First-principles data

r²SCAN gives the (11-1) surface of Cd5ZnO6 [C2/m] a surface energy of 1.05 J/m2.
derived from a search for surface states (r2SCAN) predicts that N$_7$Si$_4$SrY [P6$_3$mc, hexagonal] has a share of the crystal's semilocal gap that the face keeps of 83 %.
r²SCAN gives a (110)-oriented surface of In$_2$NiO$_4$ [Imma, orthorhombic] (remark: may be polar) a surface energy of 1.34 J/m2.
r²SCAN predicts that NaPd$_6$Si$_4$ [P$\bar{6}$m2, hexagonal] has a formation energy of -0.60 eV/atom.
r2SCAN+rVV10 gives HfInPd$_2$ [Fm$\bar{3}$m, cubic] a magnetic moment of 0.00 μB/atom.
r²SCAN gives a (321)-oriented surface of Fe$_8$Mn [I4/mmm, tetragonal] a surface energy of 2.57 J/m2.
r2SCAN+rVV10 gives AcIn$_2$Ir$_2$ [I4/mmm, tetragonal] a shear modulus of 24 GPa and a Young's modulus of 69 GPa.
HSE06 gives beta-NaFeO2-type magnesium silicon nitride a calculated band gap of 5.53 eV. Experimentally, it has a band gap of 5.6 eV (X-ray emission and absorption).